DFT results

At the HSE06//r²SCAN+rVV10 level, HF-exposed a-HfO₂ (initially 6.7 OH/nm²), HF uptake 3.3 nm⁻² (1.20 nm^2 surface supercell) (remark: a rebuilt layer, which a real surface needn't reach; one patch of a glass that a learned potential made) shows a valence band maximum of the slab's upper half relative to vacuum of -7.60 eV and a lowest empty level of the top half of the slab, measured from vacuum of -1.49 eV.
According to r²SCAN-D4//ωB97X-D3(BJ), the unimolecular decomposition of Hf(O)H(g) to HfH(g) and O(g) (remark: not checked against measurements) has a bond dissociation energy D_0 of 8.09 eV.
At the ωB97M-V//ωB97X-D3(BJ) level, the gas-phase dissociation ZrCl4(OMe2)⁺ → ZrCl4⁺ + Me2O (remark: not checked against measurements) shows an E_diss at 0 K of 2.25 eV.
At the HSE06-D3//r²SCAN+rVV10 level, GaMe2(OiPr) adsorbed on α-cristobalite SiO2(101) with 4.9 single silanols per nm² (coverage 0.61 per nm², intact) (remark: the same calculation in r2SCAN+rVV10 missed its lab check; counts from the monomer, though the vapour can be largely dimers) shows an adsorption energy, negative when adsorption is favourable of -1.43 eV.
According to r²SCAN+rVV10, initially unpassivated iridium (111) surface with nitrogen adsorbed to an areal density of 5.2 atoms/nm² (0.76 nm^2 surface supercell) (remark: this method missed its lab check on level shifts) has a Φ of 6.04 eV and a change in work function from the unmodified surface of 0.39 eV.
At the HSE06 on r²SCAN+rVV10 geometries level, yttrium-doped wurtzite Ga₀.₇₅Sc₀.₂₅N (4.17% of cation sites) (zero pressure, single Ga₃₄Sc₁₂Y₂N₄₈ SQS realization, uniform (no nucleation or domain walls) switching through the layered hexagonal structure) shows a computed electronic band gap (at the transition state) of 2.63 eV.
According to r²SCAN, an O atom (bonded to 4 In; 2.65 Å from the defect) at interstitial H (charge +1; as a hydroxyl; nearest metals In at 2.5 Å, In at 2.7 Å, In at 2.8 Å, In at 2.8 Å and In at 2.9 Å) in amorphous oxide of In and Zn in the atomic ratio 5:1 (remark: such values missed their lab check; a learned potential made the glass) has a ¹⁷O quadrupolar coupling constant C_Q of -1.82 MHz and an EFG tensor asymmetry of 0.39.
According to r²SCAN-D4/SMD//B3LYP-D4, the aqueous cleavage of the Si-O bond of Si(OSiH3)2F-OSiH3 (a cluster model of SiO2) by HF with H3O⁺ (3 further explicit waters, etchant at 1 mol/L, its parts already together, associative path) (remark: this method missed its lab check) has an activation free energy at 25 °C (largest rise from the reactants or any earlier minimum) of 65.7 kJ/mol and a base-10 logarithm of the per-bond Eyring rate in s⁻¹ at 25 °C and a pre-associated etchant concentration of 1 mol L⁻¹ of 1.3.